DFT results

F_O in amorphous Ga-Zn oxide (Ga:Zn = 1:5) (+1 charge state, F as fluoride coordinated to one Ga (1.93 Å) and two Zn (2.11, 2.12 Å)) was studied in DFT-r2SCAN (remark: a learned potential made the glass), where its harmonic wavenumber of the highest localised defect vibration (host immobilised) equals 399 1/cm and its Bader partial charge on that fluorine equals -0.79 e. the reaction Ta(N(CH3)2)4(NH2)* → Ta(HN(CH3)2)(N(CH3)2)3(NH)* on N-terminated ε-TaN(10-11) was studied in optB88-vdW//rev-vdW-DF2 (remark: this method puts whole depositions too far uphill), where its ΔE_rxn (species adsorbed separately) equals -0.48 eV. a free pair of neutral tantalum and rhenium atoms (lowest-energy state found, with respect to the isolated atoms) was studied in scalar-relativistic ωB97M-V (remark: not checked against measurements; lacks spin-orbit coupling, which matters here), where its interaction energy at a separation of 1.1 Å equals 156.6 eV, its interaction energy at a separation of 1.2 Å equals 92.63 eV, its interaction energy at a separation of 1.3 Å equals 53.69 eV, its interaction energy at a separation of 1.4 Å equals 29.88 eV, its interaction energy at a separation of 1.5 Å equals 15.49 eV and its interaction energy at a separation of 1.6 Å equals 7.009 eV. Within rev-vdW-DF2, the band of the symmetric Ru-O stretch of O bonded to three Ru (mixed with the motion of the slab's own bonds; 4 modes per cell) on Ru(0001), with a quarter layer of O in hcp hollows (2×2) (lateral cell size 1.0 nm²) (remark: not checked against measurements) is found to have a surface-normal component of the infrared intensity per cell of 13 km/mol. Within ωB97M-V//r2SCAN+rVV10, the reaction O-H* + Ir(EtCp)(cod) → O-Ir(cod)* + EtCpH (first ligand exchange; cod = 1,5-cyclooctadiene) on α-cristobalite SiO₂(101) surface with a single-silanol density of 4.9 nm⁻² (1.63 nm² slab cell) (remark: not checked against measurements) is found to have a binding energy before reaction (negative if bound) of -1.02 eV, an energy of the separated products relative to the separated reactants of 1.65 eV, an energy of the separated products relative to the separated reactants, at the best site found of 0.84 eV, a reaction energy from separated reactants to adsorbed products, before desorption of 0.10 eV and an energy needed to release the adsorbed product into the gas phase of 1.54 eV. B at a vacancy trap on the Al sublattice of cubic OsAl (space group No. 221) (boron with 8 Os and 6 Al in its coordination shell) was studied in DFT-r2SCAN, where its minimum B-Os distance equals 2.44 Å, its minimum B-Al distance equals 3.08 Å and its B–vacancy distance (vacancy on the nearest ideal Al site) equals 0.00 Å. Within transition-state theory on ωB97M-V//r2SCAN+rVV10, the reaction H(g) + Cl* → HCl(g) (abstraction by a radical) at a surface Si atom at a step's edge on H-covered 4H-SiC(0001̄) with bilayer steps, apart from the reacting sites (H bonded to a neighbouring Si, A = 2.62 nm² per cell) (remark: r2SCAN+rVV10 missed its lab check on barriers) is found to have a log rate (base 10, s⁻¹ per free site) with the gas at 1 Torr as the initial state, at 1100 °C of 2.5, a log rate (base 10, s⁻¹ per free site) with the gas at 1 Torr as the initial state, at 1350 °C of 3.0 and a log rate (base 10, s⁻¹ per free site) with the gas at 1 Torr as the initial state, at 1600 °C of 3.4. A Ga atom (neighbours O at 1.84, 1.85 and 1.86 Å; nearest metal Zn at 3.15 Å; 1.89 Å from the defect) with the most spin in its sphere at an O vacancy (charge +1; the missing O was bonded to 2 In and 1 Ga; nearest metals Ga at 1.9 Å, In at 1.9 Å, In at 2.5 Å, Zn at 3.2 Å and In at 3.5 Å) in low-density a-InGaZnO₄ (ρ = 5.53 g/cm³) was studied in HSE06 on r2SCAN geometries (remark: a learned potential made the glass; this form is never the stable one in HSE06), where its local s spin magnetization inside the PAW sphere equals 0.054 electrons, its spin-up minus spin-down p occupancy of the atom's PAW sphere equals 0.071 electrons and its local d spin magnetization in the PAW sphere equals 0.016 electrons.